Simulation summary

Ba6MoWO12 (R-3) | r2SCAN | bulk modulus B 87 GPa
tetragonal Ba1 La4 (I4/mmm) | PBEsol | bulk modulus B 21 GPa
tetragonal B3 C1 Ni8 (P422) | PBEsol | bulk modulus B 281 GPa
Co11NiZn4C2 (I4mm) | SevenNet-0 (machine-learned potential) | bulk modulus B 189 GPa
triclinic ordered Sc₂Hf₂.₅Zr₀.₅Co₂ (P1) | PET-OMat-S (machine-learned potential) | bulk modulus B 90 GPa
tetragonal Pd3 Pt1 Zn2 (P4/mmm) | r2SCAN | bulk modulus B 182 GPa
monoclinic La6 P5 S1 (C2/m) | PBEsol | bulk modulus B 81 GPa
tetragonal Al4 Mg5 Zn4 (I4/m) | PBEsol | bulk modulus B 59 GPa
monoclinic Ag5 Au1 Pd8 (C2/m) | EAM (force field) | bulk modulus B 159 GPa
rhombohedral Ag1 Ba1 Zn2 (R-3m) | PBEsol | bulk modulus B 44 GPa
Sc2ZrNiCu2Ga3 (Amm2) | r2SCAN | bulk modulus B 121 GPa
rhombohedral La2 O6 Pt1 Zn1 (R-3) | SevenNet-0 (machine-learned potential) | bulk modulus B 145 GPa